Simulation summary

compound & space group & case & theory & remark & result \\
\hline
monoclinic ordered Sn$_{0.5}$Si$_{0.5}$Ge$_2$C & Pm & - & DFT-HSE06 & doubtful: it includes the strain energy of another functional's geometry & ΔH$_f$ 0.6 eV atom⁻¹ \\
tetragonal Cl$_4$Cs$_2$F$_2$Mn & I4/mmm & - & DFT-r2SCAN & doubtful & hole effective mass m$_h$* harmonically averaged over directions 1.564 m0 \\
gamma-Nb4N3 & I4/mmm & Hf substituting for Nb (5-fold site), 1 in 20 & DFT-r2SCAN & - & substitution energy -1.2 eV \\
monoclinic O$_4$PdS & C2/c & P$_\text{O}$ center (site 2 of 2), 1 in 32 & WC & - & computed largest eigenvalue gap in the neighborhood of the Fermi level 0.528 eV; computed gap between the highest occupied and lowest unoccupied levels 0.528 eV \\
Li2SrAsH & Cmcm & (100) surface, 6.3 Å film & r2SCAN+SOC & - & ionization potential 4.0 eV \\
monoclinic AgNi$_3$Pt$_2$Rh$_3$ & Cm & - & DFT-r2SCAN & - & ΔH$_f$ 0.1 eV atom⁻¹ \\
anti-bixbyite Mg$_3$N$_2$ & - & F$_\text{N}$ center (site 1 of 2), 1 in 16 & rev-vdW-DF2 & doubtful: it includes the strain energy of another functional's geometry & substitution energy -1.3 eV \\
monoclinic Ca$_3$O$_8$V$_2$ & C2/m & Pt$_\text{V}$ center, 1 in 8 & PBEsol+U & - & total magnetic moment per cell 3 μ_B; largest on-site spin moment 1.144 μ_B \\
Co3Zn & P4/mmm & - & PET-OMat-S (machine-learned potential) & - & wavenumber of the lowest-lying optical phonon at the Brillouin zone centre (negative if imaginary) 139.9 cm^-1 \\
triclinic ordered Hg$_{0.5}$Zn$_{0.5}$Te & P1 & neutral V$_\text{Te}$ center (site 2 of 6), 24-atom cell, from the pure elements & DFT-HSE06 & - & formation energy 1.7 eV \\
tetragonal Pd$_2$RuTa & P4/mmm & Hf$_\text{Ta}$ center, 1 in 8 & MACE-MPA-0 (machine-learned potential) & - & substitution energy -0.9 eV \\
monoclinic CaLa$_2$Se$_4$ & P2/m & Bi$_\text{Ca}$ center, 1 in 4 & DFT-HSE06 & - & computed gap between the highest occupied and lowest unoccupied levels 0.000 eV \\
trigonal S$_6$TiZr$_2$ & P$\bar{3}$m1 & neutral V$_\text{S}$ center (site 1 of 3), 36-atom cell & DFT (LDA) & doubtful: the moment doesn't fit the electron count, so bands are partly filled on this k-mesh & total magnetic moment per cell 1.774 μ_B; largest on-site spin moment 0.613 μ_B \\
monoclinic Mo$_9$NiSi$_6$ & C2 & neutral V$_\text{Si}$ center (next to 8 Mo and 2 Si), 32-atom cell, from the pure elements & DFT-PBEsol & - & formation energy 2.4 eV \\
hexagonal Ge$_2$Ni$_3$Zr(10$\bar{1}$0) surface & P6$_3$/mmc & 10.3 Å film & DFT (LDA) & - & mean density of states in a window of roughly ±0.2 eV centred on E$_F$ 0.757 states/eV per atom \\
trigonal NbS & P$\bar{3}$m1 & vanadium-for-niobium substitution, 1 in 18 & DFT-HSE06 & - & mean density of states in a window of roughly ±0.4 eV centred on E$_F$ 0.503 states/eV per atom \\
orthorhombic Mo$_2$NbReS$_8$ & Pmm2 & neutral Nb$_\text{Mo}$ center (site 1 of 2), 24-atom cell, from the pure elements & rVV10 & - & formation energy -1.8 eV \\
BeCd3Te3Se & R3m & - & PET-MAD-S 1.6 (machine-learned potential) & - & cell volume per atom 30 Å^3/atom \\
orthorhombic AsBiS$_3$(010) surface & Pnma & 3.8 Å film & HISS & - & ionization potential 6.4 eV \\
triclinic S$_2$SbTl(100) surface & - & 8.6 Å film & v2-sregTM & - & ionization potential 5.1 eV \\
ordered BiSbS$_{1.5}$Te$_{1.5}$ & - & neutral V$_\text{Bi}$ center in a sheet, 20-atom cell & DFT-r2SCAN & - & thickness t measured between outermost atomic centres 7.892 Å; average nearest-neighbor outward relaxation at the defect site 0.127 Å; max. displacement of host atoms 0.572 Å \\
tetragonal ordered Cd$_{0.8}$Hg$_{0.2}$Te(100) surface & I$\bar{4}$m2 & 9.2 Å film & MACE-MPA-0 (machine-learned potential) & - & surface energy γ 0.1 J/m2 \\
trigonal N$_2$Sc$_3$Sn$_2$Zr & P3m1 & Ti$_\text{Zr}$ center, 1 in 4 & DFT-PBEsol & - & substitution energy 0.3 eV \\
V5Co & Cmmm & (010) surface, 12.2 Å film & DFT-PBEsol & - & computed energy gap 0.0 eV \\